Simulation summary

Task: estimate the PBE+D3(BJ) result for neutral hydrogen at an interstitial site in NbSSe (space group Pm, monoclinic) (36-atom cell) (remark: doubtful: it relaxed to a cell whose proportions differ from the given one's by over 8%).
Answer: electronic DOS in a window of about ±0.4 eV centered on the Fermi energy 0.594 states/eV per atom